DFT results

When SrHf(BO$_3$)$_2$ [R-3] is calculated with G0W0 with the Bethe-Salpeter equation (from r²SCAN), the G0W0-BSE energy of the first direct exciton is 7.06 eV and the calculated exciton binding energy E$_b$ accounted for in the optical band gap is 1.19 eV. When ZnP2O6 [C2] is calculated with G0W0 with the Bethe-Salpeter equation (from r²SCAN), the G0W0-BSE energy of the first direct exciton is 7.69 eV and the calculated exciton binding energy E$_b$ accounted for in the optical band gap is 1.09 eV. When BaSe (barium selenide) [Cmcm] is calculated with G0W0 with the Wannier-Mott model (from r²SCAN), the G0W0-BSE energy of the first direct exciton is 3.07 eV. When Li$_5$TiP$_3$ (lithium titanium phosphide) [Imm2] is calculated with G0W0 with the Bethe-Salpeter equation (from r²SCAN), the G0W0-BSE energy of the first direct exciton is 2.27 eV and the calculated exciton binding energy E$_b$ accounted for in the optical band gap is 0.31 eV. When half-Heusler lithium zinc nitride is calculated with G0W0 with the Wannier-Mott model (from r²SCAN), the G0W0-BSE energy of the first direct exciton is 1.95 eV. When CsLi$_2$BS$_3$ [Pnma] is calculated with G0W0 with the Bethe-Salpeter equation (from r²SCAN), the G0W0-BSE energy of the first direct exciton is 3.97 eV and the calculated exciton binding energy E$_b$ accounted for in the optical band gap is 1.48 eV. We ran G0W0 with the Bethe-Salpeter equation (from r²SCAN) on BaBeSiO$_4$ [P6$_3$] and found that its G0W0-BSE energy of the first direct exciton is 6.90 eV and its calculated exciton binding energy E$_b$ accounted for in the optical band gap is 0.79 eV. We ran G0W0 with the Bethe-Salpeter equation (from r²SCAN) on Li$_2$C$_2$O$_4$ (lithium oxalate) [P-1] and found that its G0W0-BSE energy of the first direct exciton is 4.39 eV and its calculated exciton binding energy E$_b$ accounted for in the optical band gap is 3.21 eV. When Cs$_2$LiVS$_4$ (cesium lithium vanadium sulfide) [Fddd] is calculated with G0W0 with the Bethe-Salpeter equation (from r²SCAN), the G0W0-BSE energy of the first direct exciton is 1.98 eV and the first singlet exciton binding energy using G0W0 levels is 1.43 eV. When BaGeN$_2$ [Cmce] is calculated with G0W0 with the Wannier-Mott model (from r²SCAN), the G0W0-BSE energy of the first direct exciton is 3.57 eV.